Computed values

Task: estimate the PET-OMat-S (machine-learned potential) result for AlIn2Sb3 (C2221, No. 20).
Answer: ΔE_f -0.12 eV atom⁻¹

Q: What does PBE+U give for CrBeLi2O4 (C2221, No. 20)?
A: The ΔE_f is -2.40 eV atom⁻¹.